{"compound": "interstitial O near the interface of SiO2 on Si0.75Ge0.25(001) strained to Si", "system": "2.4 Å into the amorphous SiO2 from interface 1, bonded to 2 Si at charge 0, bonded to 2 Si at charge -2", "method": "r2SCAN", "remark": "one site in one model; the defect moves or rebonds away from this site; its depth differs with its charge; the same calculation in HSE06 missed its lab check", "transition level above valence band of Si0.75Ge0.25 (-1/-2) [eV]": 0.43}